DFT-r2SCAN run on Mn-Cr-Al compound MnCrAl (P4/nmm) finished: lowest Γ-point phonon frequency excluding acoustic modes (imaginary reported as negative) = 167.2 cm⁻¹
DFT-PBEsol run on magnesium tin mercury sulfide MgSnHg2S4 (I-42m) finished: lowest Γ-point phonon frequency excluding acoustic modes (imaginary reported as negative) = 20.94 cm⁻¹, one-third of the trace of the high-frequency dielectric tensor = 7.894, long-wavelength index of refraction (isotropic average) = 2.810
MACE-MPA-0 (machine-learned potential) run on MgCd4S3Te2 (R3m), keeping the MgZn4S3Te2 lattice finished: lowest Γ-point phonon frequency excluding acoustic modes (imaginary reported as negative) = -38.29 cm⁻¹
SevenNet-l3i5 (machine-learned potential) run on Ni-Cu-Al compound Ni2CuAl (P4/mmm) finished: lowest Γ-point phonon frequency excluding acoustic modes (imaginary reported as negative) = 181.0 cm⁻¹
DFT-PBEsol run on yttrium indium selenide YInSe2 (R3m) finished: lowest Γ-point phonon frequency excluding acoustic modes (imaginary reported as negative) = 48.64 cm⁻¹, average κL at 300 K = 0.804 W m⁻¹ K⁻¹, phonon thermal conductivity perpendicular to the c-axis at 300 K = 0.957 W m⁻¹ K⁻¹, lattice thermal conductivity κL along c at 300 K = 0.500 W m⁻¹ K⁻¹, mean phonon thermal conductivity κph at 300 K, excluding phonon-isotope scattering = 0.806 W m⁻¹ K⁻¹
GFN1-xTB (tight binding) run on Nb7Cu (P4/mmm) finished: lowest Γ-point phonon frequency excluding acoustic modes (imaginary reported as negative) = 65.07 cm⁻¹
SevenNet-l3i5+D3(BJ) (machine-learned potential) run on Sc2S2O6ClF (Pm) finished: lowest Γ-point phonon frequency excluding acoustic modes (imaginary reported as negative) = 45.22 cm⁻¹
PET-MAD-S 1.6+D3(BJ) (machine-learned potential) run on CuGa2AsS2 (I-4m2) finished: lowest Γ-point phonon frequency excluding acoustic modes (imaginary reported as negative) = 71.84 cm⁻¹